Calculated properties

| Formula | Space group | Case | Functional | Remark | Magnetic moment per atom [Bohr magnetons per atom] | lab value |
|---|---|---|---|---|---|---|
| α-quartz-type FePO4 | - | - | SCAN | not the ground state | 0.83 | - |
| HfZrVO6 | P3m1, no. 156 | - | DFT-PBEsol | - | 0.11 | - |
| NbZr2Mo3N6 | P3m1, no. 156 | - | revPBE | doubtful | 0.05 | - |
| ThCr2Si2-type LaCo2P2 | - | antiferromagnetic order between adjacent (100) planes | AM05 | - | 0.00 | LaCo2P2 (tetragonal, I4/mmm): saturation moment per atom = 0.156 μB (magnetic measurement) |
| V2Sn2S7Se | P3m1, no. 156 | uniaxial strain ∥ [11-20]: +2%, transverse dimensions constant | PBE+D3(BJ) | - | 0.18 | - |
| MnPd2Ni | Pmm2, no. 25 | shear strain of +1.8% between the [100] and [010] directions | DFT-PBEsol | - | 1.16 | - |
| Sc2V2GeSi | P4mm, no. 99 | under uniaxial strain of -2% in the [100] direction | DFT-PBEsol | - | 0.10 | - |
| Ni2MnGa | Fm-3m | -1% biaxial strain in the (001) plane | DFT-PBE | - | 1.03 | unstrained Ni2MnGa (L21, Fm-3m): saturation moment per atom = 1.04 μB (spontaneous magnetisation at 4.2 or 5 K) |
| antiperovskite Mn3AlN | - | - | revPBE | - | 0.56 | - |
| MnBr2 | C2/m, no. 12 | - | MS2 | - | 0.00 | - |
| NiCoO2 | R-3m, no. 166 | same cell size and shape as PdCoO2 | DFT-PBEsol | - | 0.00 | - |
| CsMnSb | P4/nmm, no. 129 | - | DFT-PBE | - | 0.00 | - |
| CuO2 | Fd-3m, no. 227 | - | DFT-PBEsol | - | 0.33 | - |
| Ni2SeO | P4/mmm, no. 123 | at 7.5 GPa | revPBE | - | 0.25 | - |
| Ca2FeCoO6 | Fm-3m | on the lattice of Sr2FeCoO6 | DFT-PBEsol | - | 0.57 | - |
| Cr3Fe2NiC | Fd-3m | - | DFT-PBE | - | 0.42 | - |